{"compound": "HfSnSi2O8", "space_group": "I-4m2", "method": "MACE-MPA-0 (machine-learned potential)", "stiffness matrix element C44 [GPa]": 85.29, "polycrystalline Poisson's ratio ν (Hill average)": 0.307, "isotropic aggregate V_P [km s⁻¹]": 7.338, "shear sound speed (polycrystalline) [km s⁻¹]": 3.873, "Debye temperature Θ_D from the average sound velocity [K]": 579.8}
{"compound": "In4Ga2PAs5", "space_group": "P3m1", "system": "under 1.5 GPa pressure", "method": "DFT (PBEsol)", "a-axis lattice constant [Å]": 4.148, "cell parameter along the c axis [Å]": 20.40, "calculated density [g cm⁻³]": 5.487, "nearest-neighbor distance averaged over all atoms [Å]": 2.508, "shortest center-to-vertex distance in the Ga coordination polyhedron [Å]": 2.345, "maximum first-shell Ga–neighbour separation r_max [Å]": 2.507}
{"compound": "SnHf3O8", "space_group": "Immm", "system": "keeping the SnGe3O8 lattice", "method": "LAK", "direction-averaged hole mass m_h (harmonic mean) [m_e]": 1.624}
{"compound": "NbMoW2S4Se4", "space_group": "P-6m2", "method": "PBE+D3(BJ)", "mean atomic volume [Å3/atom]": 19}
{"compound": "Nb6AsP5", "space_group": "Cm", "system": "ε_[001] = +1%, uniaxial", "method": "DFT (PBEsol)", "calculated E_g [eV]": 0.0}
{"compound": "Cs2PtCl3F3", "space_group": "Fmm2", "method": "r2SCAN meta-GGA", "mean atomic volume [Å3/atom]": 26}
{"compound": "ordered InP0.5Sb0.5", "space_group": "R-3m", "method": "WC+SOC", "density of states at the Fermi level [states/eV per atom]": 0.496}
{"compound": "Ta2NbP3", "space_group": "P-3m1", "method": "r2SCAN meta-GGA", "DOS near E_F (about ±0.2 eV) [states/eV per atom]": 0.590, "shear modulus (VRH average) [GPa]": 92.42, "E_Hill [GPa]": 237.4, "stiffness matrix element C11 [GPa]": 305.9, "stiffness matrix element C12 [GPa]": 109.0, "stiffness matrix element C13 [GPa]": 142.1}